Computed values

CaThBr6 in Pmma by r²SCAN+rVV10 => theoretical band gap 2.60 eV
MoIr2Al in P4/mmm, (110) surface, 4.0 Å film by HISS => theoretical band gap 0.00 eV
AlP3, (10-11) film, about 10 Å thick, with Ga for the outermost Al by PBEsol (remark: doubtful: the gap is so narrow that the bands may be crossed or inverted) => theoretical band gap 0.02 eV
Sc3La2 in R-3m by HSEsol => theoretical band gap 0.00 eV